Computed values

With PBEsol, we obtain for the C54 TiSi₂ (131) twin boundary with Zn substituting for Si (1.37 solute atoms per nm², with a the shortest axis and c the longest) (remark: not checked against measurements) a minimum E_seg with respect to an equivalent bulk TiSi₂ site (negative if bound) of -0.51 eV.